Q: What does LAK on r2SCAN geometries give for an In atom (bonded to 5 O and 1 H; to 6 O without the defect; 2.33 Å from the defect) at an O vacancy holding one H (charge -1; as H on metal; the missing O was bonded to 3 In and 1 Zn; nearest metals Zn at 1.6 Å, In at 1.9 Å, In at 2.4 Å, In at 2.4 Å and Ga at 3.5 Å) in amorphous-phase InGaZnO4 (remark: such values missed their lab check, which had only other elements; a learned potential made the glass; metals trap two of the electrons, and in HSE06 such forms are almost never as stable as charge +1)?
A: The ¹¹⁵In NQCC (C_Q) is -181 MHz.

Task: estimate the PBEsol on r2SCAN geometries result for the recoil ejection of Br from the surface of initially bare Mo(110), then modified (added Br: 4.8 per nm²) (kick along the outward normal to the Br atom, which has 3 Br-Mo bonds to the surface and is outermost, 0.84 nm² cell at 0 K) (remark: the same calculation in r2SCAN missed its lab check on differences between elements' cohesive energies).
Answer: energy to remove a neutral Br atom to infinity without relaxation 4.35 eV

Q: What does scalar-relativistic ωB97M-V give for an isolated pair of neutral Tc and Ag atoms (lowest electronic state found, relative to the separate atoms) (remark: not checked against measurements)?
A: The interatomic potential energy U(r) at r = 0.8 Å is 563.4 eV, the interatomic potential energy U(r) at r = 0.9 Å is 335.0 eV, the interatomic potential energy U(r) at r = 1 Å is 205.7 eV, the interatomic potential energy U(r) at r = 1.1 Å is 129.8 eV, the interatomic potential energy U(r) at r = 1.2 Å is 83.55 eV and the interatomic potential energy U(r) at r = 1.3 Å is 54.49 eV.

Q: What does GGA-PBEsol give for Al2O3 (aluminium oxide) [R-3c] (corundum lattice, sheared along [2-1-10] on the (0001) plane, remaining stresses kept at zero)?
A: The Cauchy shear stress at 18.6% shear strain is 18.8 GPa, the Cauchy shear stress at 19.2% shear strain is 18.8 GPa, the Cauchy shear stress at 20.1% shear strain is 18.4 GPa and the Cauchy shear stress at 21% shear strain is 17.6 GPa.

Task: estimate the DD-r2SCAN result for a Hf vacancy defect (Vac_Hf) in ferroelectric orthorhombic hafnium dioxide (spin state with total moment 0 μB for defect charge -2 and 1 μB for defect charge -3, metastable form of the defect at charge -2) (remark: one charge is never the lowest (negative U)).
Answer: ΔQ in the one-dimensional configuration coordinate diagram (-2/-3) 7.52 amu^½ Å and maximum ionic displacement between the -2 and -3 charge states 0.81 Å

Q: What does HSE06 on r2SCAN+rVV10 geometries give for Si-doped polar orthorhombic Hf0.5Zr0.5O2 (Pca2₁) with Si on 6.25% of cation sites (-2% biaxial strain relative to the polar phase's (111) plane, lowest-energy orientation for this phase, one Hf15Zr15Si2O64 SQS cell) (remark: not checked against measurements)?
A: The calculated VBM–CBM gap (counting any defect levels) is 5.72 eV.

Task: estimate the r2SCAN+rVV10 result for a Hf atom (bonded to 4 I, and to 3 Ru of the surface) of intact adsorbed HfI4 on clean Ru(0001) (θ = 0.99 nm⁻²) (remark: partly dissociated, with a bond stretched by over 18%).
Answer: min. Hf-I bond distance 3.06 Å, maximum Hf–I bond length 3.17 Å, minimum adsorbate–substrate bond length d(Hf–Ru) 2.43 Å, Hf-Ru bond length to surface (max) 2.76 Å and height above the topmost non-hydrogen atom of the adsorbate-free surface 2.0 Å

Task: estimate the B2GP-PLYP-D3(BJ)//ωB97X-D3(BJ) result for gas-phase negative ion formation via e⁻ + SiFClI2 → SiFClI⁻ + I (remark: not checked against measurements).
Answer: thermodynamic threshold energy at 0 K 0.17 eV

Q: What does PBEsol on rescaled r2SCAN geometries give for a free-standing [110] NW (diameter 0.61 nm) of NiAl (nickel monoaluminide) [Pm-3m] (10-atom Al5Ni5 repeat unit, axial transport at 300 K) (remark: not checked against measurements; functionals differ widely on its moments; its moments gain little, and may vanish with more k-points)?
A: The ballistic Landauer conductance is 5.00 G₀, the Sharvin conductance per unit area is 1.34 ×10¹⁵ S/m², the per-area ballistic conductance ratio (G/A)/(G/A)_bulk is 1.30 and the (σ/τ)/(σ/τ)_bulk at equal constant τ is 0.809.

Task: estimate the GGA-PBEsol result for Bi at the Σ5 (210)[001] symmetric tilt grain boundary in fcc Al (one solute atom per 0.89 nm²) (remark: only its sign in r2SCAN was checked against measurements).
Answer: change in Griffith work of interfacial separation per solute atom (Rice-Wang, negative if embrittling), solute at the energetically preferred site on either fracture surface -0.91 eV

Task: estimate the PBEsol + Boltzmann transport result for CrB-type nickel monoboride (remark: the same calculation in r2SCAN missed its lab check).
Answer: a-axis phonon-limited resistivity at 373 K 16.7 μΩ·cm, b-axis phonon-limited resistivity at 373 K 13.2 μΩ·cm, phonon-limited electrical resistivity along c at 373 K 11.1 μΩ·cm and directionally averaged electron-phonon resistivity at 373 K 13.3 μΩ·cm

Q: What does PBEsol (partly with r2SCAN force constants) + T-matrix and Boltzmann transport give for a Sb atom occupying a B lattice site (Sb_B) in zincblende boron monoarsenide (defects of charge +2 at 1 × 10²⁰ cm⁻³, no scattering by free electrons or holes) (remark: the same calculation in r2SCAN missed its lab check on dopants that give free carriers; from a small supercell, whose images affect the defect strongly)?
A: The average phonon-defect scattering rate at 1.5 THz is 1.2 ns⁻¹, the average phonon-defect scattering rate at 2 THz is 7.0 ns⁻¹, the average phonon-defect scattering rate at 3 THz is 270 ns⁻¹, the average phonon-defect scattering rate at 4 THz is 70 ns⁻¹, the average phonon-defect scattering rate at 6 THz is 54 ns⁻¹ and the average phonon-defect scattering rate at 8 THz is 36 ns⁻¹.